Formula; Case; Theory; Remark; Quadrupole coupling C_Q of ¹¹⁵In [MHz]; Field-gradient asymmetry η
amorphous InGaZnO4 of low density (5.53 g/cm³); "In atom (bonded to 5 O; 3.48 Å from the defect) at interstitial H (charge +1; as a hydroxyl; nearest metals In at 2.5 Å, Zn at 2.6 Å, In at 2.6 Å, Zn at 2.7 Å and Ga at 2.9 Å)"; DFT (r2SCAN); "such values missed their lab check, which had only other elements; a learned potential made the glass; includes a lasting rearrangement of the glass"; 161; 0.72